Computed values

Crystal & Symmetry & Method & Computed band gap [eV] \\
\hline
In2NbO5 & Pnma & r²SCAN & 0.0 \\
spinel Al2HgSe4 & - & DD-r2SCANH with spin-orbit coupling & 1.4 \\